DFT results

MACE-MPA-0 (machine-learned potential) predicts that Zn$_{3}$N$_{2}$O$_{8}$ in P2$_{1}$/c has a volume of 10.5 Å³/atom.